Relaxed structures from a DFT study of atomic H adsorbed on Al/Co-terminated CoAl(110) precovered with 14.3 Al per nm²

They can include metastable forms and reference structures, such as a clean host or a free molecule. Learned potentials proposed many of the starting structures, and made any amorphous part.

A slab (Al45Co32H), relaxed in rev-vdW-DF2 with the first 32 atoms held:
78
Lattice="9.8332 0 0 -3.2777 9.2708 0 0 0 25" pbc="T T F"
Al 0 0 6
Co 2.458 0 6
Al 4.917 0 6
Co 7.375 0 6
Co -0.819 2.318 6
Al 1.639 2.318 6
Co 4.097 2.318 6
Al 6.555 2.318 6
Al -1.639 4.635 6
Co 0.819 4.635 6
Al 3.278 4.635 6
Co 5.736 4.635 6
Co -2.458 6.953 6
Al 0 6.953 6
Co 2.458 6.953 6
Al 4.917 6.953 6
Co 0.819 1.159 8.007
Al 3.278 1.159 8.007
Co 5.736 1.159 8.007
Al 8.194 1.159 8.007
Al 0 3.477 8.007
Co 2.458 3.477 8.007
Al 4.917 3.477 8.007
Co 7.375 3.477 8.007
Co -0.819 5.794 8.007
Al 1.639 5.794 8.007
Co 4.097 5.794 8.007
Al 6.555 5.794 8.007
Al -1.639 8.112 8.007
Co 0.819 8.112 8.007
Al 3.278 8.112 8.007
Co 5.736 8.112 8.007
Co 2.452 0.001 10.01
Al 4.91 0.002 10.014
Co 7.38 0 10
Co -0.819 2.318 10.012
Al 1.637 2.319 10.026
Co 4.097 2.318 10.013
Al 6.558 2.317 10.026
Co 0.814 4.635 10
Al 3.285 4.634 10.014
Co 5.743 4.634 10.01
Al 8.192 4.637 10.025
Al 4.924 6.945 10.016
Co -2.458 6.953 10.017
Al -0.007 6.961 10.016
Co 2.458 6.953 9.977
Al -3.275 9.27 10.025
Al 1.652 5.816 11.949
Al 3.265 8.09 11.949
Al 3.272 1.159 12.018
Al 8.203 1.15 12.028
Al -0.009 3.485 12.028
Al 4.923 3.477 12.018
Co 5.732 1.142 12.058
Co 0.824 1.152 12.062
Co 2.463 3.494 12.058
Co 7.37 3.483 12.062
Co -0.805 5.799 12.063
Co 4.127 5.777 12.05
Al 6.566 5.812 12.055
Al -1.649 8.094 12.055
Co 0.79 8.13 12.05
Co 5.722 8.107 12.063
Al 6.656 2.174 14.038
Al 1.538 2.462 14.038
Al -1.576 4.701 14.083
Al 2.985 4.843 14.073
Al 0.243 6.774 14.069
Al 4.673 7.132 14.069
Al 1.932 9.063 14.073
Al 6.492 9.205 14.083
Al 4.097 2.317 14.574
Al 5.649 4.666 14.57
Al -0.732 9.24 14.57
Al -0.819 2.318 15.035
Al 2.458 6.953 15.662
H 2.459 6.954 17.259

A slab (Al45Co32H), relaxed in rev-vdW-DF2 with the first 32 atoms held:
78
Lattice="9.8332 0 0 -3.2777 9.2708 0 0 0 25" pbc="T T F"
Al 0 0 6
Co 2.458 0 6
Al 4.917 0 6
Co 7.375 0 6
Co -0.819 2.318 6
Al 1.639 2.318 6
Co 4.097 2.318 6
Al 6.555 2.318 6
Al -1.639 4.635 6
Co 0.819 4.635 6
Al 3.278 4.635 6
Co 5.736 4.635 6
Co -2.458 6.953 6
Al 0 6.953 6
Co 2.458 6.953 6
Al 4.917 6.953 6
Co 0.819 1.159 8.007
Al 3.278 1.159 8.007
Co 5.736 1.159 8.007
Al 8.194 1.159 8.007
Al 0 3.477 8.007
Co 2.458 3.477 8.007
Al 4.917 3.477 8.007
Co 7.375 3.477 8.007
Co -0.819 5.794 8.007
Al 1.639 5.794 8.007
Co 4.097 5.794 8.007
Al 6.555 5.794 8.007
Al -1.639 8.112 8.007
Co 0.819 8.112 8.007
Al 3.278 8.112 8.007
Co 5.736 8.112 8.007
Al 0.003 -0.001 10.003
Al 1.638 2.317 10.002
Co 4.098 2.318 10.004
Al 6.558 2.322 10.026
Co 9.008 2.326 10.006
Co 0.817 4.636 10.004
Al 3.286 4.646 10.034
Co 5.731 4.637 10.026
Al 8.189 4.629 10.023
Al 4.916 6.946 10.039
Co -2.459 6.955 10.003
Al 0.002 6.951 9.998
Co 2.474 6.952 10.019
Co -0.817 9.268 9.995
Al 1.641 9.264 10.007
Co 4.099 9.261 10.009
Al 3.277 1.141 12.022
Co 5.735 1.124 12.013
Co 0.833 1.153 12.004
Al 8.205 1.163 11.989
Al 4.89 3.438 12.012
Al -0.02 3.484 12.028
Co 2.434 3.465 12.011
Co -0.797 5.806 12.028
Al 1.65 5.787 12.005
Al 6.601 5.804 11.989
Al -1.632 8.112 12.03
Co 0.802 8.093 11.999
Co 5.771 8.132 12.05
Co 7.345 3.489 12.139
Al 3.314 8.098 12.064
Co 4.145 5.803 12.212
Al 9.768 0.112 14.029
Al 1.542 2.377 13.994
Al 0.052 6.897 14.036
Al 1.739 9.168 13.993
Al 6.673 2.003 14.055
Al 3.043 4.548 14.065
Al -1.524 4.788 14.092
Al 5.296 7.016 14.085
Al 5.735 4.471 14.421
Al 4.121 2.25 14.772
Al 2.691 6.942 14.783
Al -0.829 9.238 14.781
Al -0.842 2.469 15.045
H 4.316 7.271 15.472

A slab (Al45Co32H), relaxed in rev-vdW-DF2 with the first 32 atoms held:
78
Lattice="9.8332 0 0 -3.2777 9.2708 0 0 0 25" pbc="T T F"
Al 0 0 6
Co 2.458 0 6
Al 4.917 0 6
Co 7.375 0 6
Co -0.819 2.318 6
Al 1.639 2.318 6
Co 4.097 2.318 6
Al 6.555 2.318 6
Al -1.639 4.635 6
Co 0.819 4.635 6
Al 3.278 4.635 6
Co 5.736 4.635 6
Co -2.458 6.953 6
Al 0 6.953 6
Co 2.458 6.953 6
Al 4.917 6.953 6
Co 0.819 1.159 8.007
Al 3.278 1.159 8.007
Co 5.736 1.159 8.007
Al 8.194 1.159 8.007
Al 0 3.477 8.007
Co 2.458 3.477 8.007
Al 4.917 3.477 8.007
Co 7.375 3.477 8.007
Co -0.819 5.794 8.007
Al 1.639 5.794 8.007
Co 4.097 5.794 8.007
Al 6.555 5.794 8.007
Al -1.639 8.112 8.007
Co 0.819 8.112 8.007
Al 3.278 8.112 8.007
Co 5.736 8.112 8.007
Al 0.006 0.002 10.034
Co 2.459 0.001 10.022
Co -0.81 2.31 10.015
Al 1.635 2.312 10.032
Co 4.098 2.319 10.008
Al 6.562 2.313 10.001
Al -1.633 4.634 9.998
Co 0.817 4.639 10.016
Al 3.272 4.64 10.001
Co 5.734 4.633 9.975
Co -2.458 6.954 10
Al 0 6.96 10.034
Co 2.448 6.959 10.015
Al 4.914 6.958 9.998
Al 1.635 9.266 10.031
Co 4.101 9.269 10.016
Al 3.298 1.187 12.032
Co 5.758 1.179 12.026
Al -0.007 3.482 12.047
Co 2.469 3.504 12.026
Al 4.938 3.507 12.002
Co 7.395 3.473 11.982
Co -0.849 5.778 12.049
Co 4.087 5.812 11.982
Al 6.536 5.767 11.972
Al -1.661 8.081 12.033
Al 3.285 8.107 12.047
Co 5.731 8.079 12.049
Co 0.845 1.139 12.111
Al 8.21 1.147 12.055
Al 1.622 5.805 12.055
Co 0.792 8.13 12.111
Al 6.578 2.372 13.988
Al 3.321 4.674 13.987
Al 8.022 4.695 14.043
Al 5.03 6.81 14.043
Al 5.156 0.026 14.05
Al 1.584 2.552 14.05
Al -0.061 6.775 14.095
Al 6.408 9.154 14.095
Al 2.472 0.02 14.491
Al 4.08 2.294 14.915
Al 9.02 2.295 14.912
Al 2.435 6.951 14.912
Al 5.709 4.597 15.504
H 5.592 4.433 17.096
